Calculated properties

* black phosphorus, substitutional C, 1 in every 24 substituted: PET-MAD-S 1.6 (machine-learned potential) (remark: doubtful: it includes the strain energy of another functional's geometry) substitution energy 1.65 eV
* Nb₃GaC₂ (space group P6₃/mmc), Zr atom occupying a Nb lattice site (3-fold site), 1 in every 24 substituted: PET-OMat-S (machine-learned potential) substitution energy -0.55 eV
* In₃Ga₅P₂As₆ (space group Cm), Se atom occupying an As lattice site (site 2 of 6), 1 in every 18 substituted: r2SCAN meta-GGA (remark: doubtful) substitution energy 0.26 eV
* Pt2CuAl (space group P4/mmm), Si substituting for Al, 1 in 8: DFT (PBEsol) substitution energy 0.97 eV